{"formula": "amorphous In-Ga-Zn oxide (In:Ga:Zn = 3:2:1)", "case": "In atom (bonded to 6 O; to 5 O without the defect; 2.92 Å from the defect) at an O vacancy holding two H (charge +2; as one H on metal and a hydroxyl; the missing O was bonded to 2 In, 1 Ga and 1 Zn; nearest metals Zn at 1.8 Å, Ga at 1.9 Å, In at 2.8 Å, In at 2.8 Å and In at 3.2 Å)", "xc": "r²SCAN", "remark": "not checked against measurements; a learned potential made the glass; without the cell's charged background, about 0.2 eV higher per unit of positive charge; with the core hole its sign may differ", "In 1s binding energy shift in the initial-state approximation, relative to the In mean in the pristine film [eV]": 0.32, "defect-induced initial-state shift in the In 1s binding energy of the same atom [eV]": 0.31}
{"formula": "amorphous In-Ga oxide (In:Ga = 3:1)", "case": "In atom (bonded to 6 O; 3.10 Å from the defect) at interstitial H (charge -1; as a hydroxyl; nearest metals Ga at 2.3 Å, Ga at 2.4 Å, In at 2.8 Å, In at 3.0 Å and In at 3.1 Å)", "xc": "r²SCAN", "remark": "not checked against measurements; a learned potential made the glass; it may ionize in a larger cell; metals trap two of the electrons, and in HSE06 such forms are almost never as stable as charge +1; without the cell's charged background, about 0.2 eV higher per unit of positive charge; with the core hole its sign may differ", "In 1s binding energy shift in the initial-state approximation, relative to the In mean in the pristine film [eV]": -0.05, "defect-induced initial-state shift in the In 1s binding energy of the same atom [eV]": 0.18}
{"formula": "In-Ga-O in the amorphous phase (In:Ga at. ratio 2:1)", "case": "In atom (bonded to 6 O; 2.07 Å from the defect) at an O vacancy (charge +2; the missing O was bonded to 2 In and 1 Ga; nearest metals In at 2.0 Å, In at 2.1 Å, Ga at 2.4 Å, In at 2.9 Å and Ga at 3.4 Å)", "xc": "r²SCAN", "remark": "not checked against measurements; a learned potential made the glass; includes a lasting rearrangement of the glass; without the cell's charged background, about 0.2 eV higher per unit of positive charge; with the core hole its sign may differ", "In 1s binding energy shift in the initial-state approximation, relative to the In mean in the pristine film [eV]": -0.04, "defect-induced initial-state shift in the In 1s binding energy of the same atom [eV]": 0.05}
{"formula": "In-Ga-O in the amorphous phase (In:Ga at. ratio 1:5)", "case": "In atom (bonded to 5 O; 3.45 Å from the defect) at an O vacancy (charge 0; the missing O was bonded to 3 Ga; nearest metals Ga at 1.5 Å, Ga at 1.6 Å, Ga at 2.3 Å, In at 3.5 Å and Ga at 3.7 Å)", "xc": "r²SCAN", "remark": "not checked against measurements; a learned potential made the glass; with the core hole its sign may differ", "In 1s binding energy shift in the initial-state approximation, relative to the In mean in the pristine film [eV]": -0.18, "defect-induced initial-state shift in the In 1s binding energy of the same atom [eV]": 0.04}
{"formula": "In2O3 in the amorphous phase", "case": "In atom (with a share of the trapped electrons; neighbours O at 2.16, 2.18, 2.21, 2.32 and 2.43 Å; nearest metal In at 2.83 Å; 2.75 Å from the defect) at interstitial H (charge -1; as a hydroxyl; nearest metals In at 2.5 Å, In at 2.6 Å, In at 2.8 Å, In at 2.8 Å and In at 3.0 Å)", "xc": "r²SCAN", "remark": "not checked against measurements; a learned potential made the glass; it may ionize in a larger cell; metals trap two of the electrons, and in HSE06 such forms are almost never as stable as charge +1; includes a lasting rearrangement of the glass; without the cell's charged background, about 0.2 eV higher per unit of positive charge; with the core hole its sign may differ", "In 1s binding energy shift in the initial-state approximation, relative to the In mean in the pristine film [eV]": 0.40, "defect-induced initial-state shift in the In 1s binding energy of the same atom [eV]": 0.24}
{"formula": "amorphous In-Ga-Zn oxide (In:Ga:Zn = 2:3:1)", "case": "In atom (bonded to 5 O; 3.37 Å from the defect) at interstitial H (charge -1; as H on metal; nearest metals Ga at 1.7 Å, In at 1.9 Å, Ga at 2.8 Å, Ga at 3.0 Å and Ga at 3.0 Å)", "xc": "r²SCAN", "remark": "not checked against measurements; a learned potential made the glass; usually not the lowest form at this charge; without the cell's charged background, about 0.2 eV higher per unit of positive charge; with the core hole its sign may differ", "In 1s binding energy shift in the initial-state approximation, relative to the In mean in the pristine film [eV]": 0.13, "defect-induced initial-state shift in the In 1s binding energy of the same atom [eV]": 0.01}
{"formula": "amorphous phase of In-Ga-Zn-O with 1:4:1 cation stoichiometry", "case": "In atom (bonded to 6 O; 3.58 Å from the defect) at an O vacancy (charge 0; the missing O was bonded to 1 In and 2 Ga; nearest metals Ga at 1.3 Å, In at 1.9 Å, Ga at 2.0 Å, Zn at 3.3 Å and Ga at 3.4 Å)", "xc": "r²SCAN", "remark": "not checked against measurements; a learned potential made the glass; with the core hole its sign may differ", "In 1s binding energy shift in the initial-state approximation, relative to the In mean in the pristine film [eV]": -0.24, "defect-induced initial-state shift in the In 1s binding energy of the same atom [eV]": 0.02}
{"formula": "In-Zn-O in the amorphous phase (In:Zn at. ratio 2:1)", "case": "In atom (bonded to 5 O; 2.74 Å from the defect) at interstitial H (charge +1; as a hydroxyl; nearest metals In at 2.6 Å, Zn at 2.6 Å, In at 2.7 Å, In at 2.7 Å and In at 3.0 Å)", "xc": "r²SCAN", "remark": "not checked against measurements; a learned potential made the glass; includes a lasting rearrangement of the glass; without the cell's charged background, about 0.2 eV higher per unit of positive charge; with the core hole its sign may differ", "In 1s binding energy shift in the initial-state approximation, relative to the In mean in the pristine film [eV]": 0.46, "defect-induced initial-state shift in the In 1s binding energy of the same atom [eV]": 0.08}
{"formula": "amorphous In-Ga-Zn oxide (In:Ga:Zn = 3:1:1)", "case": "In atom (bonded to 6 O; 3.04 Å from the defect) at interstitial H (charge +1; as a hydroxyl; nearest metals Ga at 2.4 Å, In at 2.6 Å, In at 2.7 Å, Zn at 2.8 Å and In at 3.0 Å)", "xc": "r²SCAN", "remark": "not checked against measurements; a learned potential made the glass; without the cell's charged background, about 0.2 eV higher per unit of positive charge; with the core hole its sign may differ", "In 1s binding energy shift in the initial-state approximation, relative to the In mean in the pristine film [eV]": 0.47, "defect-induced initial-state shift in the In 1s binding energy of the same atom [eV]": 0.17}
{"formula": "amorphous In-Ga-Zn oxide (In:Ga:Zn = 5:1:6)", "case": "In atom (bonded to 6 O; 2.67 Å from the defect) at interstitial H (charge +1; as a hydroxyl; nearest metals Zn at 2.4 Å, Ga at 2.5 Å, In at 2.7 Å, In at 2.7 Å and In at 3.0 Å)", "xc": "r²SCAN", "remark": "not checked against measurements; a learned potential made the glass; includes a lasting rearrangement of the glass; without the cell's charged background, about 0.2 eV higher per unit of positive charge; with the core hole its sign may differ", "In 1s binding energy shift in the initial-state approximation, relative to the In mean in the pristine film [eV]": 0.07, "defect-induced initial-state shift in the In 1s binding energy of the same atom [eV]": -0.09}
{"formula": "amorphous phase of In-Ga-Zn-O with 2:1:2 cation stoichiometry", "case": "In atom (bonded to 5 O; to 4 O without the defect; 2.72 Å from the defect) at interstitial H (charge +1; as a hydroxyl; nearest metals Zn at 2.5 Å, Ga at 2.5 Å, Zn at 2.5 Å, In at 2.7 Å and In at 2.7 Å)", "xc": "r²SCAN", "remark": "not checked against measurements; a learned potential made the glass; includes a lasting rearrangement of the glass; without the cell's charged background, about 0.2 eV higher per unit of positive charge; with the core hole its sign may differ", "In 1s binding energy shift in the initial-state approximation, relative to the In mean in the pristine film [eV]": 0.18, "defect-induced initial-state shift in the In 1s binding energy of the same atom [eV]": -0.14}
{"formula": "amorphous In-Ga-Zn oxide (In:Ga:Zn = 4:1:1)", "case": "In atom (bonded to 6 O; 3.70 Å from the defect) at interstitial H (charge -1; as H on metal; nearest metals Zn at 1.6 Å, In at 1.9 Å, Ga at 2.8 Å, In at 2.9 Å and Ga at 3.0 Å)", "xc": "r²SCAN", "remark": "not checked against measurements; a learned potential made the glass; usually not the lowest form at this charge; includes a lasting rearrangement of the glass; without the cell's charged background, about 0.2 eV higher per unit of positive charge; with the core hole its sign may differ", "In 1s binding energy shift in the initial-state approximation, relative to the In mean in the pristine film [eV]": 0.20, "defect-induced initial-state shift in the In 1s binding energy of the same atom [eV]": 0.14}
{"formula": "In-Ga-O in the amorphous phase (In:Ga at. ratio 1:2)", "case": "In atom (bonded to 5 O; to 6 O without the defect; 2.22 Å from the defect) at an O vacancy (charge +2; the missing O was bonded to 1 In and 2 Ga; nearest metals Ga at 2.0 Å, Ga at 2.1 Å, In at 2.2 Å, Ga at 3.3 Å and Ga at 3.5 Å)", "xc": "r²SCAN", "remark": "not checked against measurements; a learned potential made the glass; without the cell's charged background, about 0.2 eV higher per unit of positive charge; with the core hole its sign may differ", "In 1s binding energy shift in the initial-state approximation, relative to the In mean in the pristine film [eV]": 0.27, "defect-induced initial-state shift in the In 1s binding energy of the same atom [eV]": 0.49}
{"formula": "amorphous phase of In-Ga-Zn-O with 10:1:1 cation stoichiometry", "case": "In atom (bonded to 5 O; 2.55 Å from the defect) (the higher in shift of 2 such) at interstitial H (charge +1; as a hydroxyl; nearest metals In at 2.5 Å, In at 2.6 Å, In at 2.6 Å, In at 2.7 Å and In at 3.2 Å)", "xc": "r²SCAN", "remark": "not checked against measurements; a learned potential made the glass; without the cell's charged background, about 0.2 eV higher per unit of positive charge; with the core hole its sign may differ", "In 1s binding energy shift in the initial-state approximation, relative to the In mean in the pristine film [eV]": 0.48, "defect-induced initial-state shift in the In 1s binding energy of the same atom [eV]": 0.30}
{"formula": "amorphous In-Ga-Zn oxide (In:Ga:Zn = 3:1:2)", "case": "In atom (bonded to 7 O; 2.46 Å from the defect) at an O vacancy holding two H (charge +2; as one H on metal and a hydroxyl; the missing O was bonded to 1 In and 2 Zn; nearest metals Zn at 1.9 Å, Zn at 2.0 Å, In at 2.1 Å, In at 3.3 Å and Ga at 3.4 Å)", "xc": "r²SCAN", "remark": "not checked against measurements; a learned potential made the glass; without the cell's charged background, about 0.2 eV higher per unit of positive charge; with the core hole its sign may differ", "In 1s binding energy shift in the initial-state approximation, relative to the In mean in the pristine film [eV]": 0.15, "defect-induced initial-state shift in the In 1s binding energy of the same atom [eV]": 0.03}
{"formula": "InGaZnO4 in a low-density amorphous state at 4.75 g/cm³", "case": "In atom (bonded to 5 O and 1 H; to 5 O without the defect; 2.25 Å from the defect) at an O vacancy with one H 4.1 Å away (charge +1; as H on metal; the missing O was bonded to 2 Ga and 1 Zn; the metals nearest to the vacant site are Zn at 2.0 Å, Ga at 2.5 Å, Ga at 3.3 Å, In at 3.6 Å and In at 3.7 Å)", "xc": "r²SCAN", "remark": "not checked against measurements; a learned potential made the glass; includes a lasting rearrangement of the glass; without the cell's charged background, about 0.2 eV higher per unit of positive charge; with the core hole its sign may differ", "In 1s binding energy shift in the initial-state approximation, relative to the In mean in the pristine film [eV]": 0.19, "defect-induced initial-state shift in the In 1s binding energy of the same atom [eV]": -0.53}